Crystal & Method & Band offset VBM(MgO) − VBM(Cu$_2$MgSiS$_4$) [eV] & Band offset CBM(MgO) − CBM(Cu$_2$MgSiS$_4$) [eV] \\
\hline
Fm-3m MgO(100) on Pmn21 Cu2MgSiS4(010) & r2SCAN+rVV10 with HSE06 band edges & -0.542 & 3.04 \\